We ran PBE on a (110)-oriented tetragonal CuOsZr2 surface (P4/mmm, No. 123) (6.9 Å thick layer) and found that its nearest-neighbor distance averaged over all atoms is 2.748 angstrom, its slab thickness between the outermost nuclei is 4.707 angstrom and its shortest interatomic contact is 2.694 angstrom. We ran PBE+D3(BJ) on a two-dimensional crystal of monoclinic ordered WS0.5Se1.5 (P2/m, No. 10) (1-layer slab) and found that its nearest-neighbor distance averaged over all atoms is 2.473 angstrom, its thickness between the outermost atoms is 3.422 angstrom, its unit cell dimension a is 3.251 angstrom and its cell length b is 5.627 angstrom. When a slab cut parallel to the (0001) plane of Al (~12 Å thick, outermost Al replaced by Ni) is calculated with PBE, the nearest-neighbor distance averaged over all atoms is 2.477 angstrom, the thickness between the outermost atoms is 8.077 angstrom and the nearest-neighbor distance between a substituted site and the rest of the film is 2.386 angstrom. When the (110) surface of ScNbGa2 (P4/mmm) (8.2 Å film) is calculated with PBEsol, the nearest-neighbor distance averaged over all atoms is 2.807 angstrom, the slab thickness between the outermost nuclei is 6.508 angstrom and the shortest interatomic contact is 2.734 angstrom. When the (11-20) surface of Na3Li3Bi2 (P-6m2) (10.4 Å film) is calculated with PBE, the nearest-neighbor distance averaged over all atoms is 2.951 angstrom, the slab thickness between the outermost nuclei is 8.882 angstrom and the shortest interatomic contact is 2.762 angstrom. We ran LDA on a (110)-oriented orthorhombic SnZrS4 surface (Imma, No. 74) (7.6 Å thick layer) and found that its nearest-neighbor distance averaged over all atoms is 2.433 angstrom, its slab thickness between the outermost nuclei is 5.910 angstrom and its shortest interatomic contact is 2.392 angstrom. When a two-dimensional crystal of monoclinic TiZr2SSe5 (Cm, No. 8) (2-layer stack) is calculated with PBE+D3(BJ), the nearest-neighbor distance averaged over all atoms is 2.574 angstrom, the thickness between the outermost atoms is 9.259 angstrom and the mean layer spacing is 5.968 angstrom. When a (110)-oriented orthorhombic In4Cu surface (Ccce, No. 68) (8.2 Å thick layer) is calculated with PBEsol, the nearest-neighbor distance averaged over all atoms is 2.581 angstrom, the slab thickness between the outermost nuclei is 6.469 angstrom and the shortest interatomic contact is 2.561 angstrom.